{"compound": "Rb2NiMnCl6", "space_group": "R-3m", "method": "r2SCAN+U+rVV10", "net magnetic moment [μB per atom]": 0.30}